{"formula": "bilayer of a-HfO2 on top of a-Al2O3", "case": "Hf atom (bonded to 6 O at 2.04 to 2.24 Å; 2.3 Å from the defect's centre; 3.7 Å into the amorphous HfO2 from the interface) at an O vacancy (charge +1; spin moment 1 μB; 4.1 Å into the amorphous HfO2 from the interface) in a stack", "xc": "PBEsol ΔSCF on HSE06 geometries", "remark": "atoms' shifts narrowly missed their lab check; one small model of the interface; the mean of any spin-split line; includes a wider rearrangement of the stack; includes a move of the unpaired electrons, which photoemission may not show; the frozen core made Hf's shifts 21% too large in test molecules", "Hf 4f chemical shift relative to the same atom in the absence of the defect [eV]": -0.42}
{"formula": "atomic O adsorbed on Ru(0001) precovered with 10.1 O per nm²", "case": "1.59 nm² cell", "xc": "r2SCAN+rVV10//rev-vdW-DF2", "remark": "the same calculation in rev-vdW-DF2 missed its lab check on clean surfaces", "formation energy ΔE_f with respect to gaseous H2O and H2 [eV]": 0.10}
{"formula": "gaseous Ta(NMe2)2⁻", "case": "anion of: bis(dimethylamido)tantalum", "xc": "ωB97M-V//ωB97X-D3(BJ)", "ground-state 2S + 1 value": 3}
{"formula": "amorphous In-Ga-Zn oxide (In:Ga:Zn = 4:1:1)", "case": "O atom (neighbours In at 2.06 Å (which has 6 O), In at 2.07 Å (5 O), In at 2.18 Å (6 O)), defect-free, quenched sample 1", "xc": "LAK ΔSCF on r2SCAN geometries", "remark": "not checked against measurements; a learned potential made the glass", "ΔBE(O 1s) relative to the O mean in the defect-free film [eV]": -0.11}
{"formula": "bare Ir(111)", "case": "reaction OMe* + H* → MeOH (ligand's removal by adsorbed hydrogen; following MeOH → OMe* + H*), 1.02 nm² cell", "xc": "RPBE//r2SCAN+rVV10", "remark": "not checked against measurements", "activation energy from the start of the reaction path [eV]": 0.43, "reverse barrier height with respect to the products in their adsorbed state [eV]": 0.84, "overall kinetic barrier for reaction and desorption (largest cumulative climb between any state and a later one) [eV]": 0.43}
{"formula": "aqueous cleavage of the Si-O bond of SiF3-OAs(OH)2 (a cluster model of arsenic-doped oxide) by water (helped by H3PO4)", "case": "3 additional explicit H₂O, etchant at 1 mol L⁻¹, associative reaction path", "xc": "LC-ωPBE-D3(BJ)/SMD//B3LYP-D4", "remark": "this method missed its lab check", "relative Gibbs energy of intermediate 3 (adduct, 25 °C, separated reactants = 0) [kJ mol⁻¹]": 21.4, "G_rel of the product complex (25 °C, reference: infinitely separated reactants) [kJ mol⁻¹]": 29.6}
{"formula": "monoclinic ZnGaInO4", "sg": "P2/m, no. 10", "case": "W–N complex (W_In–N_O), ordered-cation model, ground-state structure for each q", "xc": "HSE06", "remark": "not checked against measurements", "ΔE_form at ε_vol = -1.5% (hydrostatic), q = +2, E_F at VBM [meV]": 77, "ΔE_form at ε_vol = +1.5% (hydrostatic), q = +2, E_F at VBM [meV]": -84, "change in defect formation energy at -2% biaxial strain in the (001) plane for charge state +2, with the Fermi level at the VBM [meV]": -460, "change in defect formation energy at +2% biaxial strain in the (001) plane for charge state +2, with the Fermi level at the VBM [meV]": 475, "ΔE^f (q = +2, E_F = E_v, σ ∥ [100], ε = -1%) [meV]": -51, "ΔE^f (q = +2, E_F = E_v, σ ∥ [100], ε = +1%) [meV]": 48}
{"formula": "GeHBr⁻ formation by electron attachment to gas-phase GeHBr2 with loss of a neutral bromine atom", "xc": "B2GP-PLYP-D3(BJ)//ωB97X-D3(BJ)", "remark": "not checked against measurements", "thermochemical threshold at 0 K [eV]": 0.69}
{"formula": "coherent rutile TiO2/HfO2 multilayer with periodic (100) stacking", "case": "3 and 1 cation planes in turn, stress-free, space group P2, the ideal rutile cell's axes, single domain at 0 K and fixed strain", "xc": "LDA", "remark": "the same calculation in r2SCAN+rVV10 missed its lab check; the cell is polar, so this may be a frozen ferroelectric's response; undoped rutile TiO2 comes out much too soft", "out-of-plane dielectric constant between fields of ±1 MV/cm": 71.2, "induced polarization perpendicular to the layers at E = 1 MV/cm [μC/cm2]": 6.21, "energy-storage density W at E = 1 MV/cm (E ⊥ layers) [J/cm³]": 3.10}
{"formula": "gaseous Zr(MeCp)2Me⁺", "case": "singlet, cation of: methylbis(methylcyclopentadienyl)zirconium", "xc": "ωB97X-D3(BJ)", "ZPE correction [eV]": 7.101}
{"formula": "the first transition state in the aqueous cleavage of the Ge-O bond of Ge(OH)3-OSiH3 (a cluster model of SiGe's oxide) by HCl", "case": "3 further explicit waters, etchant at 1 mol/L, its parts already together, associative path; at this point: Ge-Cl forms", "xc": "ωB97M-V/SMD//B3LYP-D4", "Wiberg index of the scissile Ge–O bond to the leaving group": 0.75, "central Ge atomic charge (IAO) [e]": 1.72, "IAO-derived partial atomic charge on the O being displaced [e]": -0.97, "Wiberg index of the developing Ge···Cl bond": 0.21}
{"formula": "surface reaction CCCHCO_ads → CHCO_ads + C2_ads over Mo(110)", "xc": "harmonic transition-state theory on optB88-vdW//rev-vdW-DF2", "remark": "the same calculation in rev-vdW-DF2 missed its lab check on barriers", "log10(k_f/s⁻¹) at 200 °C": 5.0, "log10(k_f/s⁻¹) at 300 °C": 6.5, "log10(k_f/s⁻¹) at 400 °C": 7.5, "lg(k_rev/s⁻¹) at 300 °C, site-normalised, unit coverages": 0.3}
{"formula": "tetragonal WSi2", "sg": "I4/mmm, no. 139", "case": "vacancy-mediated Al diffusion, Si-site substitutional–vacancy pair, vacancy also on the Si site", "xc": "r2SCAN", "remark": "this method missed its lab check; may not be converged with the cell's size", "diffusion activation energy at constant vacancy concentration [eV]": 0.86}
{"formula": "gaseous In(MeCp)Me2⁺", "case": "doublet, cation of: dimethyl(methylcyclopentadienyl)indium", "xc": "ωB97X-D3(BJ)", "lowest Hirshfeld spin population among the CH3 ligands": 0.00, "maximum Hirshfeld spin on an individual methyl ligand": 0.04}
{"formula": "H/Si0.5Ge0.5(100)-(2×1) at a coverage of one H on each dimer atom", "case": "etch step (*Ge)Si(OH)3 + H2O(g) → *GeH + Si(OH)4(g) (H2O breaking the last Si-Ge back bond; once the site has reacted with 2 H2O), initial d(Si-O) = 1.63, 1.64, 1.64 Å and d(Si-Ge) = 2.39 Å at the reacting Si, 2.39 Å bond broken, cell area 1.22 nm²", "xc": "HSE06-D3(BJ)//r2SCAN+rVV10", "remark": "its k-points omit Γ, so the gap may be too wide; one random arrangement of the alloy", "calculated gap between the highest occupied and lowest unoccupied levels of the thin slab before reaction, including surface states [eV]": 2.14, "pre-reaction highest occupied energy level of the slab with respect to vacuum [eV]": -5.39, "E_LUMO − E_vac of the slab before reaction [eV]": -3.24, "calculated energy gap E_g of the thin slab with its surface states at the transition state [eV]": 1.95}
{"formula": "the first transition state in the aqueous cleavage of the Si-Cl bond of SiCl(OH)2-Cl by acid hydrolysis with H3O⁺", "case": "3 further explicit waters, etchant at 1 mol/L, associative path; at this point: Si-O forms", "xc": "ωB97M-V/SMD//B3LYP-D4", "Wiberg index of the scissile Si–Cl bond to the leaving group": 0.84, "central Si atomic charge (IAO) [e]": 1.59, "IAO-derived partial atomic charge on the Cl being displaced [e]": -0.36, "Wiberg index of the developing Si···O bond": 0.21}
{"formula": "clean (-111)-oriented monoclinic HfO2 surface", "case": "surface Hf atom (bonded to 6 O, and to O and C of the adsorbate; 0.9 Å below the adsorbate-free surface's top heavy atom) beside intact adsorbed CO2, at a coverage of 0.76/nm²", "xc": "r2SCAN ΔSCF on r2SCAN+rVV10 geometries", "remark": "its lab check passed, but had no case like this; less sure for a transition metal in a compound", "Hf 4f7/2 core-level shift with respect to the substrate line [eV]": 0.30, "initial-state contribution to the substrate-referenced hafnium 4f7/2 binding-energy shift [eV]": 0.19, "final-state relaxation term in BE(Hf 4f7/2) − BE(substrate Hf 4f7/2) [eV]": 0.11}
{"formula": "cassiterite (SnO2)", "case": "Cu substituting for Sn (Cu_Sn), lowest-energy structure taken separately for each charge", "xc": "HSE06", "remark": "the spin is unsure; not checked against measurements", "(+/0) defect level above the top of the valence band [eV]": 0.39, "∂(ε(+1/0) − E_VBM)/∂P [meV/GPa]": -12, "pressure derivative of the (+1/0) level depth below the conduction-band minimum [meV/GPa]": 67}
{"formula": "a-InGaO (In:Ga = 3:1)", "case": "O atom (bonded to 4 In; 2.52 Å from the defect) at an O vacancy holding one H (charge -1; as H on metal; the missing O was bonded to 4 In; nearest metals Ga at 1.6 Å, In at 2.2 Å, In at 2.3 Å, In at 2.6 Å and In at 3.7 Å)", "xc": "r2SCAN", "remark": "not checked against measurements; a learned potential made the glass; it may ionize in a larger cell; metals trap two of the electrons, and in HSE06 such forms are almost never as stable as charge +1; without the cell's charged background, about 0.2 eV higher per unit of positive charge; with the core hole its sign may differ", "O 1s binding energy shift without final-state effects, relative to the O average in the defect-free film [eV]": 0.28, "initial-state contribution to the O 1s binding energy shift, referenced to the same atom with no defect present [eV]": 0.09}
{"formula": "the gas-phase dissociative electron attachment e⁻ + PtF5 → PtF4 + F⁻", "xc": "r2SCAN-D4//ωB97X-D3(BJ)", "remark": "not checked against measurements", "thermochemical threshold at 0 K [eV]": -1.71}
{"formula": "SiF2I_ad → SiFI_ad + F_ad on TiSi2(021) (C49 phase, Si termination, axes b > c > a)", "xc": "harmonic transition-state theory on RPBE//rev-vdW-DF2", "remark": "a pose with a barely broken bond is lower", "log10(k_f/s⁻¹) at 200 °C": 5.1, "log10(k_f/s⁻¹) at 300 °C": 6.4, "log10(k_f/s⁻¹) at 400 °C": 7.4}
{"formula": "pristine Cu(111)", "case": "reaction Mo(MeCp)(CO)2(NO) → Mo(MeCp)(CO)(NO)* + CO* (Mo(MeCp)(CO)2(NO) = dicarbonyl(methylcyclopentadienyl)(nitrosyl)molybdenum), cell footprint 0.88 nm²", "xc": "rev-vdW-DF2//r2SCAN+rVV10", "remark": "not checked against measurements", "energy of the adsorbed products relative to the separated reactants [eV]": -1.26}
{"formula": "gas-phase dissociative electron attachment e⁻ + VO(OiPr)3 → V(OiPr)3⁻ + O", "xc": "r2SCAN-D4//ωB97X-D3(BJ)", "remark": "not checked against measurements", "thermochemical threshold at 0 K [eV]": 6.16}
{"formula": "Ge", "case": "substitutional Ag atom (Ag_Ge), net magnetization 2 μB (q = -1), 1 μB (q = -2)", "xc": "r2SCAN", "remark": "the spin is unsure; the carrier changes its orbital on the way; such barriers missed their lab check, and real ones can be far lower", "height of the crossing point above the initial-state minimum in the configuration coordinate diagram, electron capture at q = -1 [eV]": 0.01, "nonradiative electron capture barrier in the Marcus approximation, charge state -1 before capture [eV]": 0.01, "Marcus activation energy for hole capture by the defect in charge state -2 [eV]": 0.78}